Formula	Space group	System	Functional	Remark	Surface formation energy [J/m²]
(11-20)-oriented PtAgCu5Al surface	R3m, No. 160	8.3 Å film	vdW-DF-C09	doubtful: it includes the strain energy of another functional's geometry	1.9
(010)-oriented Mg2LaPt surface	Cmcm, No. 63	15.5 Å film	optB86b-vdW	doubtful: it includes the strain energy of another functional's geometry	1.0
In5NP3As	Cm	(010) surface, 6.1 Å film	MS1	doubtful: it includes the strain energy of another functional's geometry	0.6
(100)-oriented In4GaAs5 surface	I-4, No. 82	14.2 Å film	DFT-HSE06	doubtful: it includes the strain energy of another functional's geometry	0.8
(100)-oriented YNiCuSi2 surface	I-4m2, No. 119	9.8 Å film	DFT-HSE06	doubtful: it includes the strain energy of another functional's geometry	1.9
(001)-oriented Sc2SbS surface	Pnma, No. 62	19.6 Å film	DFT-PBEsol	-	1.5
(100)-oriented Zr6PtPd surface	I4/mmm, No. 139	4.7 Å film	DFT-HSE06	doubtful: it includes the strain energy of another functional's geometry	1.5
(10-10)-oriented ScV2B6 surface	P6/mmm, No. 191	18.1 Å film	DFT-r2SCAN	-	4.0
(100)-oriented Fe3Co2Pt4 surface	C2/m, No. 12	7.9 Å film	PET-OMat-S (machine-learned potential)	-	2.1
(110)-oriented CuAlGe surface	F-43m, No. 216	10.1 Å film	DFT (LDA)	doubtful: it includes the strain energy of another functional's geometry	1.2
(10-10)-oriented Mg3Y3RhPd2 surface	P-62m, No. 189	19.0 Å film	optPBE-vdW	doubtful: it includes the strain energy of another functional's geometry	1.2
(11-20)-oriented Ga2Al2NP3 surface	R3m, No. 160	7.3 Å film	r²SCAN+D3(BJ)	-	0.8